| Compound | Symmetry | System | Method | Remark | Result |
|---|---|---|---|---|---|
| BeCdSe2 | No. 115 | neutral Cd vacancy, 32-site supercell | TPSS | doubtful: the moment doesn't fit the electron count, so bands are partly filled on this k-mesh | cell spin magnetic moment 1.704 μB; maximum spin magnetic moment on a single atom 0.208 μB |
| Rb2NaInF6 | No. 225 | Mg atom occupying a Na lattice site, 1 in every 4 substituted | WC | doubtful | cell spin magnetic moment 0.311 μB; maximum spin magnetic moment on a single atom 0.038 μB |
| CaCdC2O6 | No. 148 | Ag atom occupying a Ca lattice site, 1 in every 4 substituted | r2SCAN+rVV10 | - | cell spin magnetic moment 1 μB; maximum spin magnetic moment on a single atom 0.412 μB |
| LaF3 | No. 165 | Se atom occupying a F lattice site (next to 8 F and 4 La), 1 in every 18 substituted | r2SCAN+rVV10 | - | cell spin magnetic moment 1 μB; maximum spin magnetic moment on a single atom 0.604 μB |
| FeGa3 | No. 136 | Na atom occupying a Fe lattice site, 1 in every 8 substituted | r2SCAN | doubtful | cell spin magnetic moment 1.055 μB; maximum spin magnetic moment on a single atom 1.294 μB |
| TiSn2S2Se4 | No. 164 | Cl atom occupying a Se lattice site (next to 3 Ti), 1 in every 16 substituted | r2SCAN+rVV10 | doubtful | cell spin magnetic moment 1 μB |
| WMo3 | No. 225 | Fe atom occupying a Mo lattice site (next to 4 Mo and 4 W), doped with 8.33% iron | HSE06 | doubtful: the k-mesh, or the interpolation on it, may be too coarse | cell spin magnetic moment 2 μB |
| Rb2NaMnF6 | I4/mmm | Ni substituting for Mn, 1 in 4 | N12 | - | cell spin magnetic moment 13.03 μB; maximum spin magnetic moment on a single atom 3.335 μB |
| chalcopyrite CdSnP2 | No. 122 | Co atom occupying a Cd lattice site, 1 in every 8 substituted | r2SCAN | - | cell spin magnetic moment 3 μB; maximum spin magnetic moment on a single atom 2.219 μB |
| BaSiO3 | No. 19 | Cr atom occupying a Si lattice site, 1 in every 8 substituted | PBEsol | - | cell spin magnetic moment 2 μB |
| SrSiO3 | No. 221 | La atom occupying a Sr lattice site, 1 in every 8 substituted | r2SCAN+D3(BJ)-ATM | doubtful | cell spin magnetic moment 0.407 μB; maximum spin magnetic moment on a single atom 0.025 μB |
| CsAuZnSe2 | C2/m | neutral Zn vacancy, 30-atom cell | r2SCAN | doubtful: the moment doesn't fit the electron count, so bands are partly filled on this k-mesh | cell spin magnetic moment 1.511 μB; maximum spin magnetic moment on a single atom 0.206 μB |